Ru3ScB4 (Cmcm, #63) by r2SCAN -> 44 component of the elastic stiffness tensor in Voigt notation 142 GPa, 55 component of the elastic stiffness tensor in Voigt notation 138 GPa, 66 component of the elastic stiffness tensor in Voigt notation 204 GPa
SrPdCu (P-6m2) by r2SCAN -> 11 component of the elastic stiffness tensor in Voigt notation 114 GPa, 12 component of the elastic stiffness tensor in Voigt notation 64.4 GPa, 13 component of the elastic stiffness tensor in Voigt notation 37.4 GPa, 33 component of the elastic stiffness tensor in Voigt notation 70.4 GPa, 44 component of the elastic stiffness tensor in Voigt notation 25.6 GPa
Ca3Sr2Ba4 (C2/m, #12) by r2SCAN -> 46 component of the elastic stiffness tensor in Voigt notation 0.4 GPa
bradleyite (Na3MgCO7P) by r2SCAN -> 44 component of the elastic stiffness tensor in Voigt notation 3.0 GPa, 55 component of the elastic stiffness tensor in Voigt notation 41.4 GPa, 66 component of the elastic stiffness tensor in Voigt notation 31.6 GPa, 15 component of the elastic stiffness tensor in Voigt notation 7.6 GPa, 25 component of the elastic stiffness tensor in Voigt notation 4.5 GPa, 35 component of the elastic stiffness tensor in Voigt notation -0.3 GPa